DFT results

## C_O point defect close to the interface of amorphous Al2O3 on amorphous InGaZn4O7, z = 0.3 Å into amorphous Al2O3, with z = 0 at interface 1
HSE06 results
remark: one site in one model; a metastable level; this method missed its lab check
thermodynamic transition level ε(+1/0) relative to the valence band maximum of amorphous InGaZn4O7: 2.11 eV